2H-MoSe2 (#194); r²SCAN+rVV10; calculated minimum direct energy gap 1.49 eV [experiment: smallest direct gap 1.6 eV (2H)]